According to LDA, a sheet of VSeTe has a magnetic moment per atom of 0.2 μ_B/atom.

At the PBEsol level, Pb2ZrRuO6 [Amm2] shows a magnetic moment per atom of 0.1 μ_B/atom.

Measurements on unstrained Fe0.5Ni0.5 (alloy, Fm-3m) find a saturation moment per atom of 1.56 μB (single crystal, 300 K, disordered, volume magnetization). According to AM05, L10 NiFe ((001) in-plane biaxial strain of +1.5%, no out-of-plane cell relaxation) has a magnetic moment per atom of 1.6 μ_B/atom.

At the PBEsol level, MnSe [Cmcm] shows a magnetic moment per atom of 0.0 μ_B/atom.

At the SCAN level, CoFePt2Ni4 [Pmmm] ((001) plane strained biaxially by +1.6%) shows a magnetic moment per atom of 1.2 μ_B/atom.

At the PBE+U level, Sr4Mn3F14 [P-62m] shows a magnetic moment per atom of 0.2 μ_B/atom.

According to HSE06, a sheet of Zn3NiBr8 has a magnetic moment per atom of 0.2 μ_B/atom.

At the r²SCAN level, Sr2FeGe2O7 [P-421m] shows a magnetic moment per atom of 0.0 μ_B/atom.

According to PBE, RuFeAl2 [P4/mmm] (pressurized to 2 GPa) (remark: doubtful) has a magnetic moment per atom of 0.2 μ_B/atom.

At the PBE level, Au2CoSn [P-6m2] (remark: not the ground state) shows a magnetic moment per atom of 0.5 μ_B/atom.

At the PBEsol level, FeGeSi [Cmmm] shows a magnetic moment per atom of 0.3 μ_B/atom.

At the PBE level, Fe3Rh3AsP2 [Pm] (+0.75% [010] uniaxial strain) shows a magnetic moment per atom of 0.7 μ_B/atom.